{"compound": "Rb2BiPuS4", "space_group": "P2/m", "method": "r²SCAN+rVV10", "average volume of rubidium atoms by Bader partitioning [Å³]": 27.6, "average volume of bismuth atoms by Bader partitioning [Å³]": 22.5, "average volume of plutonium atoms by Bader partitioning [Å³]": 20.9, "average volume of sulfur atoms by Bader partitioning [Å³]": 32.1}
{"compound": "Li4ErY3Se8", "space_group": "R-3m, No. 166", "method": "r²SCAN", "me* [m0]": 0.51}
{"compound": "Y4N3S", "space_group": "P63/mmc, No. 194", "method": "r²SCAN", "mean Bader effective charge QB of Y [e]": 1.87, "mean Bader effective charge QB of N [e]": -2.01, "mean Bader effective charge QB of S [e]": -1.46}
{"compound": "Ra2Te3", "space_group": "P-1, No. 2", "method": "r²SCAN+rVV10", "smallest tellurium–tellurium separation d_min [Å]": 3.08, "Ra–Te nearest-neighbor distance [Å]": 3.54}
{"compound": "Sr2MnN3", "space_group": "P-1, No. 2", "method": "r²SCAN", "Mn–N nearest-neighbor distance [Å]": 1.71, "Sr–N nearest-neighbor distance [Å]": 2.59}
{"compound": "Ta6VMo5", "space_group": "Immm", "method": "r²SCAN", "Ta 5d electron count per atom (filled states)": 3.9, "mean energy of the filled tantalum 5d states measured from the Fermi level [eV]": -2.06, "V 3d electron count per atom (filled states)": 3.8, "mean energy of the filled vanadium 3d states measured from the Fermi level [eV]": -1.48, "Mo 4d electron count per atom (filled states)": 5.4, "mean energy of the filled molybdenum 4d states measured from the Fermi level [eV]": -2.00}
{"compound": "Co3Ir", "space_group": "I4/mmm, No. 139", "method": "r²SCAN", "R(450 nm) [%]": 59, "R(550 nm) [%]": 63, "R(633 nm) [%]": 63, "R(650 nm) [%]": 64}
{"compound": "C12H10O4S2", "space_group": "P-1, No. 2", "method": "r²SCAN+rVV10", "S 3p electron count per atom (filled states)": 3.7, "occupied S 3p band center relative to the valence band maximum [eV]": -3.76}
{"compound": "Cm4SiS3", "space_group": "I4/mmm, No. 139", "method": "r²SCAN", "energy of formation including the spin-orbit interaction [eV/atom]": -1.809, "Fermi-level DOS including spin-orbit effects [per eV per atom]": 0.37}
{"compound": "Mg3Zn8Ga", "space_group": "R3m, No. 160", "method": "r²SCAN", "average volume of magnesium atoms by Bader partitioning [Å³]": 6.6, "average volume of zinc atoms by Bader partitioning [Å³]": 19.0, "average volume of gallium atoms by Bader partitioning [Å³]": 21.0}
{"compound": "NiPd3P2", "space_group": "Ibam, No. 72", "method": "r²SCAN", "R(450 nm) [%]": 40, "R(550 nm) [%]": 43, "R(633 nm) [%]": 49, "R(650 nm) [%]": 50}
{"compound": "VRhPd", "space_group": "Cmcm, No. 63", "method": "r²SCAN", "magnetic moment per atom [Bohr magnetons per atom]": 0.0}
{"compound": "Mg16MnAl12", "space_group": "Cm, No. 8", "method": "r²SCAN", "elastic constant C11 [GPa]": 109, "elastic constant C12 [GPa]": 28.9, "elastic constant C13 [GPa]": 27.7, "elastic constant C22 [GPa]": 93.1, "elastic constant C23 [GPa]": 43.0, "elastic constant C33 [GPa]": 93.8}
{"compound": "SrBiSb", "space_group": "P21/m", "method": "r²SCAN+rVV10", "interband imaginary permittivity ε″ at 0.5 eV": 29, "interband imaginary permittivity ε″ at 0.75 eV": 36, "interband imaginary permittivity ε″ at 1 eV": 32, "interband imaginary permittivity ε″ at 1.25 eV": 32, "interband imaginary permittivity ε″ at 1.5 eV": 29, "interband imaginary permittivity ε″ at 2 eV": 19}
{"compound": "Ni14GaSn", "space_group": "P4/mmm", "system": "119Sn Mössbauer spectrum", "method": "r²SCAN", "Sn Mössbauer isomer shift with respect to CaSnO3 or SnO2 [mm/s]": 1.34, "quadrupolar splitting for Sn [mm/s]": -0.17, "Vzz(Sn) [×10²¹ V/m²]": 2.09, "EFG asymmetry parameter η at the Sn site": 0.00}
{"compound": "KCO2N6", "space_group": "P-1, No. 2", "method": "HSE", "computed smallest direct gap [eV]": 4.24, "computed fundamental gap including spin–orbit effects [eV]": 4.24}